Calculated properties

Calculations on monoclinic F2LiTl in P2_1/m with a learned potential, on a structure that the potential relaxed and DFT didn't yield an equilibrium volume V0 from ML force field relaxation only (no DFT relaxation) of 14.37 A^3/atom, an E_f (MLIP energy and geometry, not DFT-relaxed) of -2.395 eV/atom and an energy relative to competing phases from a machine-learning potential, on a geometry optimized with the potential but not with DFT of 66 meV/atom.

Calculations on CaMn2B4C2 in Imm2 with a learned potential, on a structure that the potential relaxed and DFT didn't yield an equilibrium volume V0 from ML force field relaxation only (no DFT relaxation) of 8.52 A^3/atom, an E_f (MLIP energy and geometry, not DFT-relaxed) of -0.176 eV/atom and an energy relative to competing phases from a machine-learning potential, on a geometry optimized with the potential but not with DFT of 246 meV/atom.

Calculations on monoclinic F6H2MnPd in P2_1/c with a learned potential, on a structure that the potential relaxed and DFT didn't yield an equilibrium volume V0 from ML force field relaxation only (no DFT relaxation) of 12.47 A^3/atom, an E_f (MLIP energy and geometry, not DFT-relaxed) of -1.874 eV/atom and an energy relative to competing phases from a machine-learning potential, on a geometry optimized with the potential but not with DFT of 66 meV/atom.

With a learned potential, on a structure that the potential relaxed and DFT didn't, we obtain for tetragonal Ce2Nb4O13 in I4/mmm an equilibrium volume V0 from ML force field relaxation only (no DFT relaxation) of 12.79 A^3/atom, an E_f (MLIP energy and geometry, not DFT-relaxed) of -3.136 eV/atom and an energy relative to competing phases from a machine-learning potential, on a geometry optimized with the potential but not with DFT of 84 meV/atom.

With a learned potential, on a structure that the potential relaxed and DFT didn't, we obtain for trigonal As2Sr2Y in P-3m1 an equilibrium volume V0 from ML force field relaxation only (no DFT relaxation) of 34.16 A^3/atom, an E_f (MLIP energy and geometry, not DFT-relaxed) of -1.256 eV/atom and an energy relative to competing phases from a machine-learning potential, on a geometry optimized with the potential but not with DFT of 107 meV/atom.

With a learned potential, on a structure that the potential relaxed and DFT didn't, we obtain for tetragonal Be3CuS4 in I-42m an equilibrium volume V0 from ML force field relaxation only (no DFT relaxation) of 15.02 A^3/atom, an E_f (MLIP energy and geometry, not DFT-relaxed) of -0.946 eV/atom and an energy relative to competing phases from a machine-learning potential, on a geometry optimized with the potential but not with DFT of 105 meV/atom.

With a learned potential, on a structure that the potential relaxed and DFT didn't, we obtain for orthorhombic AgNaS2 in Cmc2_1 an equilibrium volume V0 from ML force field relaxation only (no DFT relaxation) of 20.94 A^3/atom, an E_f (MLIP energy and geometry, not DFT-relaxed) of -0.490 eV/atom and an energy relative to competing phases from a machine-learning potential, on a geometry optimized with the potential but not with DFT of 81 meV/atom.

With a learned potential, on a structure that the potential relaxed and DFT didn't, we obtain for Sc2In in Cmmm an equilibrium volume V0 from ML force field relaxation only (no DFT relaxation) of 22.80 A^3/atom, an E_f (MLIP energy and geometry, not DFT-relaxed) of -0.356 eV/atom and an energy relative to competing phases from a machine-learning potential, on a geometry optimized with the potential but not with DFT of 83 meV/atom.